First-principles data

gaseous As(OH)3, name: trihydroxyarsine by ωB97M-V//ωB97X-D3(BJ) => As 4p AO contribution to the excess-electron MO (fragmented anion) 69 %, O 2p AO contribution to the excess-electron MO (fragmented anion) 27 %, excess-electron orbital weight outside the occupied shells of the isolated atoms (dissociated anion) 4 %, RMS orbital radius r_rms of the additional electron in the fragmented negative ion 1.8 Å